Calculations on a free pair of neutral molybdenum and iridium atoms (lowest electronic state found, unrestricted calculation) with scalar-relativistic CCSD(T) (remark: unlike r2SCAN's) yield a twice the total spin projection (2S_z) at 0.45 Å of 5.